Computed values

| formula | space group | case | theory | result |
|---|---|---|---|---|
| Cd2PbSeTe2 | Cm | uniaxial strain ε = -0.75% along [010] | DFT-PBEsol | minimum optical phonon frequency ω_min at the Γ point (imaginary modes negative) 20.14 1/cm; average high-frequency dielectric constant 8.678; directionally averaged long-wavelength refractive index 2.946 |
| CaI6RbSb | P312 | biaxially strained by +1.5% in the (0001) plane, cell otherwise fixed | PET-OMAD-S (machine-learned potential) | minimum optical phonon frequency ω_min at the Γ point (imaginary modes negative) 14.84 1/cm |
| Hf5Ni | P4/mmm | cell parameters taken from Hf5Pd | DFT (r2SCAN) | minimum optical phonon frequency ω_min at the Γ point (imaginary modes negative) 46.67 1/cm |
| P2YZr | R-3m | - | DFT-PBEsol | minimum optical phonon frequency ω_min at the Γ point (imaginary modes negative) 148.8 1/cm |